Calculated properties

When Cu3O4 [#141] is calculated with r2SCAN+U, the D_calc is 6.15 g/cm^3.
When In2S [#194] is calculated with r2SCAN+rVV10, the shear modulus is 16 GPa and the Young's modulus of elasticity is 42 GPa.
When IrSi2O6 [#2] is calculated with HSE, the calculated VBM–CBM gap is 1.79 eV.
When LiCaCuGeSe4 [#82] is calculated with r²SCAN, the volume is 23.4 Å³ per atom.
When WMo3N6 [#182] is calculated with r²SCAN, the volume is 11.0 Å³ per atom.
We ran r²SCAN on Mo3Mn [#225] and found that its volume is 15.0 Å³ per atom.
We ran r²SCAN on AcCuO3 [#221] and found that its shear modulus is 106 GPa and its Young's modulus of elasticity is 267 GPa.
When SrV4O10 [#2] is calculated with r2SCAN+U, the formation enthalpy is -2.61 eV/atom.
When SrMnO3 [#194] is calculated with r2SCAN+U, the formation enthalpy is -2.53 eV/atom.
We ran r²SCAN on Ti5W3In2 [#194] and found that its formation enthalpy is 0.02 eV/atom.
We ran r²SCAN on ZnTi2Te4 [#12] and found that its shear modulus is 23 GPa and its Young's modulus of elasticity is 59 GPa.
We ran r²SCAN on Hf3Ti2Co2Pd13 [#123] and found that its calculated VBM–CBM gap is 0.00 eV.
When Cd2SeI2 [#36] is calculated with r2SCAN+D4, the magnetic moment per atom is 0.00 Bohr magnetons per atom.
We ran r2SCAN+rVV10 on YAuF6 [#130] and found that its magnetic moment per atom is 0.00 Bohr magnetons per atom.
When beta-NaFeO2-type ZnGeN2 is calculated with HSE, the formation enthalpy is -0.26 eV/atom.
When Fe2NiGa4 [#139] is calculated with r²SCAN, the magnetic moment per atom is 0.00 Bohr magnetons per atom.